Within HSE06 with independent particles, La₂Zr₂O₅S₂ (I4/mmm) (wavelength: 589) is found to have an absorption coefficient at 589 nm on HSE06's bands of 0 per μm, an electronic permittivity by independent particles on HSE06's bands of 4.58 and a Abbe number on HSE06's bands of 25.7.